r2SCAN ΔSCF on r2SCAN+rVV10 geometries gives a surface Hf atom (bonded to 6 O, and to O of the adsorbate; 2.0 Å below the adsorbate-free surface's top heavy atom) beside the adsorbed product of the step O-HfI3* + H2O → O-HfI2(OH)* + HI (earlier: HfI4 binds at O-H and loses I as HI) on surface-hydroxylated m-HfO2(-111) (2.3 OH_t and 2.3 OH_br per nm²) (coverage 0.76 per nm²) (remark: its lab check passed, but had no case like this; its calibration, in a metal, may not carry over; the product may have lower forms; less sure for a transition metal in a compound) a core-level Hf 4f7/2 binding energy (from the vacuum level of the adsorbate-free surface, calibrated to one measured line) of 21.42 eV.